{"compound": "Ba2Sn(OH)8", "space_group": "P2_1/c", "method": "r²SCAN shifted to the HSE06 gap", "optical absorption edge at 1 μm⁻¹ (direct transitions only) [eV]": 5.79, "computed absorption onset energy minus bandgap [eV]": 0.15, "optical absorption edge at 10 μm⁻¹ (direct transitions only) [eV]": 6.87, "α_dir(589 nm) [per μm]": 0.00, "ideal solar cell efficiency for a 0.5 μm thick absorber with direct absorption only [%]": 0.0}
{"compound": "AgAuSn2", "space_group": "R3m", "method": "r2SCAN", "4d orbital population per Ag atom (occupied states)": 9.8, "EF-referenced center of mass of the occupied Ag 4d partial DOS [eV]": -4.90, "5d orbital population per Au atom (occupied states)": 9.6, "EF-referenced center of mass of the occupied Au 5d partial DOS [eV]": -5.18, "5s orbital population per Sn atom (occupied states)": 1.7, "EF-referenced center of mass of the occupied Sn 5s partial DOS [eV]": -7.12}